r2SCAN+rVV10 with HSE06 band edges predicts that GeTe (100) (Fm-3m) contacted by Cr2AlC (10-10) (P6_3/mmc) (remark: this method failed a lab check: a barrier's change between two metals on one substrate) has a Schottky barrier height for electrons of 0.14 eV and a Schottky barrier height for holes of 0.14 eV. r2SCAN+rVV10 with HSE06 band edges gives ML WSSe (S side down) supported on TaS2 (remark: this method failed a lab check: a barrier's change between two contacts, against spectra) a Schottky barrier height for electrons of 1.79 eV and a Schottky barrier height for holes of 0.14 eV.